We ran r2SCAN on a Ga atom (bonded to 5 O at 1.87 to 2.05 Å) in amorphous indium gallium zinc oxide with an atomic ratio of In:Ga:Zn = 1:2:1 (defect-free, quenched sample 7) (remark: such values missed their lab check; a learned potential made the glass) and found that its ⁷¹Ga quadrupolar coupling constant C_Q is 9.2 MHz and its quadrupolar asymmetry parameter η_Q is 0.69.
We ran LAK on r²SCAN geometries on a Ga atom (neighbours O at 1.88, 1.94, 1.98 and 2.04 Å; H at 1.67 Å; nearest metal In at 3.17 Å; 1.67 Å from the defect) at an O vacancy holding one H (charge -1; as H on metal; the missing O was bonded to 3 In and 1 Ga; nearest metals In at 1.9 Å, Ga at 2.1 Å, In at 2.1 Å, In at 2.6 Å and In at 3.3 Å) in amorphous In-Ga oxide (In:Ga = 2:1) (remark: such values missed their lab check; a learned potential made the glass; the structure isn't a minimum in HSE06; it may ionize in a larger cell; metals trap two of the electrons, and in HSE06 such forms are almost never as stable as charge +1; the sign means little, as η is near 1) and found that its ⁷¹Ga quadrupolar coupling constant C_Q is 22.2 MHz and its quadrupolar asymmetry parameter η_Q is 0.91.
When a Ga atom (bonded to 4 O at 1.80 to 1.94 Å) in amorphous Ga-Zn-O with Ga:Zn = 5:1 (defect-free, quenched sample 8) is calculated with HSE06 on r²SCAN geometries (remark: such values missed their lab check; a learned potential made the glass), the ⁷¹Ga quadrupolar coupling constant C_Q is 18.1 MHz.
We ran LAK on r²SCAN geometries on a Ga atom (bonded to 4 O; 3.13 Å from the defect) at an O vacancy with one H 2.1 Å away (charge -1; as H on metal; the missing O was bonded to 3 Ga; the metals nearest to the vacant site are Ga at 1.4 Å, Ga at 1.6 Å, Ga at 2.2 Å, Ga at 3.2 Å and Ga at 3.6 Å) in amorphous-phase Ga2O3 (remark: such values missed their lab check; a learned potential made the glass; metals trap two of the electrons) and found that its ⁷¹Ga quadrupolar coupling constant C_Q is 30.5 MHz.
When a Ga atom (with a share of the trapped electrons; neighbours O at 1.86, 1.91 and 1.96 Å; nearest metal Ga at 2.42 Å; 1.7 Å from the defect) at an O vacancy (charge 0; the missing O was bonded to 3 Ga; nearest metals Ga at 1.7 Å, Ga at 2.2 Å, Ga at 2.2 Å, Ga at 3.4 Å and Ga at 3.5 Å) in amorphous In-Ga-O with In:Ga = 1:5 is calculated with HSE06 on r²SCAN geometries (remark: such values missed their lab check; a learned potential made the glass; includes a lasting rearrangement of the glass; the sign means little, as η is near 1), the ⁷¹Ga quadrupolar coupling constant C_Q is -18.9 MHz and the quadrupolar asymmetry parameter η_Q is 0.96.
We ran HSE06 on r²SCAN geometries on a Ga atom (bonded to 4 O; 2.29 Å from the defect) at interstitial H (charge -1; as a hydroxyl; nearest metals Ga at 2.3 Å, Zn at 2.4 Å, Zn at 2.6 Å, Zn at 2.7 Å and Zn at 2.9 Å) in amorphous Ga-Zn-O with Ga:Zn = 1:1 (remark: such values missed their lab check; a learned potential made the glass; metals trap two of the electrons) and found that its ⁷¹Ga quadrupolar coupling constant C_Q is -19.2 MHz.
We ran r2SCAN on a Ga atom (bonded to 5 O at 1.88 to 2.16 Å) in amorphous indium gallium zinc oxide with an atomic ratio of In:Ga:Zn = 1:4:1 (defect-free, quenched sample 5) (remark: such values missed their lab check; a learned potential made the glass) and found that its ⁷¹Ga quadrupolar coupling constant C_Q is -16.3 MHz and its quadrupolar asymmetry parameter η_Q is 0.82.
We ran LAK on r²SCAN geometries on a Ga atom (bonded to 4 O; to 5 O without the defect; 2.49 Å from the defect) at interstitial H (charge +1; as a hydroxyl; nearest metals Ga at 2.3 Å, Ga at 2.5 Å, Ga at 2.5 Å, Ga at 2.9 Å and Zn at 3.0 Å) in amorphous indium gallium zinc oxide with an atomic ratio of In:Ga:Zn = 2:3:1 (remark: such values missed their lab check; a learned potential made the glass; includes a lasting rearrangement of the glass) and found that its ⁷¹Ga quadrupolar coupling constant C_Q is 13.9 MHz.
We ran HSE06 on r²SCAN geometries on a Ga atom (bonded to 4 O at 1.78 to 1.90 Å) in amorphous In-Ga-O with In:Ga = 1:2 (defect-free, quenched sample 3) (remark: such values missed their lab check; a learned potential made the glass) and found that its ⁷¹Ga quadrupolar coupling constant C_Q is -28.9 MHz.
When a Ga atom (bonded to 5 O; 2.44 Å from the defect) at interstitial H (charge +1; as a hydroxyl; nearest metals Zn at 2.3 Å, Ga at 2.4 Å, Zn at 2.8 Å, Ga at 3.0 Å and Ga at 3.1 Å) in amorphous Ga-Zn-O with Ga:Zn = 2:1 is calculated with LAK on r²SCAN geometries (remark: such values missed their lab check; a learned potential made the glass), the ⁷¹Ga quadrupolar coupling constant C_Q is -11.2 MHz.
We ran HSE06 on r²SCAN geometries on a Ga atom (bonded to 4 O; 2.70 Å from the defect) at interstitial H (charge +1; as a hydroxyl; nearest metals Ga at 2.4 Å, Zn at 2.5 Å, Ga at 2.7 Å, Zn at 2.8 Å and In at 2.9 Å) in amorphous In-Ga-Zn oxide (In:Ga:Zn = 1:1:2) (remark: such values missed their lab check; a learned potential made the glass) and found that its ⁷¹Ga quadrupolar coupling constant C_Q is 14.9 MHz.
We ran HSE06 on r²SCAN geometries on a Ga atom (bonded to 4 O; 3.25 Å from the defect) at an O vacancy (charge +2; the missing O was bonded to 1 In, 2 Ga and 1 Zn; nearest metals In at 2.3 Å, Zn at 2.4 Å, Ga at 2.6 Å, Ga at 2.7 Å and Ga at 3.1 Å) in amorphous indium gallium zinc oxide with an atomic ratio of In:Ga:Zn = 3:2:1 (remark: such values missed their lab check; a learned potential made the glass; the sign means little, as η is near 1) and found that its ⁷¹Ga quadrupolar coupling constant C_Q is -19.7 MHz.
When a Ga atom (bonded to 4 O; 2.53 Å from the defect) at interstitial H (charge +1; as a hydroxyl; nearest metals Ga at 2.4 Å, Ga at 2.5 Å, Ga at 2.5 Å, Zn at 2.6 Å and In at 3.1 Å) in amorphous In-Ga-Zn oxide (In:Ga:Zn = 1:3:2) is calculated with LAK on r²SCAN geometries (remark: such values missed their lab check; a learned potential made the glass; the sign means little, as η is near 1), the ⁷¹Ga quadrupolar coupling constant C_Q is -20.5 MHz.
When a Ga atom (with a share of the trapped electrons; neighbours O at 1.88, 1.93, 2.01 and 2.31 Å; nearest metal Ga at 2.45 Å; 2.81 Å from the defect) at an O vacancy holding one H (charge -1; as H on metal; the missing O was bonded to 2 In and 2 Ga; nearest metals Ga at 2.3 Å, In at 2.3 Å, Ga at 2.5 Å, In at 2.7 Å and Ga at 2.8 Å) in amorphous In-Ga-O with In:Ga = 1:1 is calculated with HSE06 on r²SCAN geometries (remark: such values missed their lab check; a learned potential made the glass; it may ionize in a larger cell; metals trap two of the electrons, and in HSE06 such forms are almost never as stable as charge +1; the sign means little, as η is near 1), the ⁷¹Ga quadrupolar coupling constant C_Q is -23.6 MHz and the quadrupolar asymmetry parameter η_Q is 0.88.
We ran HSE06 on r²SCAN geometries on a Ga atom (bonded to 5 O; 3.97 Å from the defect) at an O vacancy (charge +2; the missing O was bonded to 2 Ga and 1 Zn; nearest metals Zn at 2.1 Å, Ga at 2.4 Å, Zn at 2.9 Å, Ga at 2.9 Å and In at 3.1 Å) in amorphous-phase InGaZnO4 (remark: such values missed their lab check; a learned potential made the glass) and found that its ⁷¹Ga quadrupolar coupling constant C_Q is -23.9 MHz.
We ran HSE06 on r²SCAN geometries on a Ga atom (bonded to 4 O at 1.82 to 1.90 Å) (the higher in coupling of 2 such) in amorphous In-Ga-Zn oxide (In:Ga:Zn = 2:1:3) (defect-free, quenched sample 7) (remark: such values missed their lab check; a learned potential made the glass) and found that its ⁷¹Ga quadrupolar coupling constant C_Q is 20.4 MHz.
We ran r2SCAN on a Ga atom (bonded to 4 O at 1.81 to 1.95 Å) in amorphous indium gallium zinc oxide with an atomic ratio of In:Ga:Zn = 3:1:1 (defect-free, quenched sample 6) (remark: such values missed their lab check; a learned potential made the glass) and found that its ⁷¹Ga quadrupolar coupling constant C_Q is 23.2 MHz and its quadrupolar asymmetry parameter η_Q is 0.82.
When a Ga atom (bonded to 4 O; 2.84 Å from the defect) at interstitial H (charge -1; as H on metal; nearest metals Ga at 1.6 Å, In at 2.6 Å, Ga at 2.7 Å, Zn at 2.7 Å and Ga at 2.8 Å) in amorphous indium gallium zinc oxide with an atomic ratio of In:Ga:Zn = 2:1:1 is calculated with HSE06 on r²SCAN geometries (remark: such values missed their lab check; a learned potential made the glass; usually not the lowest form at this charge), the ⁷¹Ga quadrupolar coupling constant C_Q is -19.8 MHz.
We ran HSE06 on r²SCAN geometries on a Ga atom (bonded to 4 O at 1.85 to 1.91 Å) in amorphous In-Ga-Zn oxide (In:Ga:Zn = 1:3:6) (defect-free, quenched sample 6) (remark: such values missed their lab check; a learned potential made the glass) and found that its ⁷¹Ga quadrupolar coupling constant C_Q is 28.6 MHz.
When a Ga atom (bonded to 4 O; 3.81 Å from the defect) at an O vacancy (charge +2; the missing O was bonded to 1 Ga and 2 Zn; nearest metals Zn at 2.1 Å, Zn at 2.1 Å, Ga at 2.5 Å, Zn at 2.9 Å and Zn at 3.3 Å) in amorphous Ga-Zn-O with Ga:Zn = 1:2 is calculated with HSE06 on r²SCAN geometries (remark: such values missed their lab check; a learned potential made the glass; includes a lasting rearrangement of the glass), the ⁷¹Ga quadrupolar coupling constant C_Q is 11.4 MHz.